TiN(001)/a-ZrO$_{2}$/TiN(001) stack with 5.2 extra O atoms per nm², Zr atom (bonded to 5 O at 1.94 to 2.32 Å; 3.4 Å into the amorphous ZrO2 from the electrode's outer plane) in a stack; r²SCAN ΔSCF (remark: atoms' shifts narrowly missed their lab check; one small model of the interface; a final state screened by an electron from the metal, up to 1 eV under the poorly screened one; the oxide's binding energies are probably too high); difference of the Zr 3d binding energy from that of gaseous ZrF4 (the solid's counted from the Fermi level, and the gas's from the vacuum level): -9.18 eV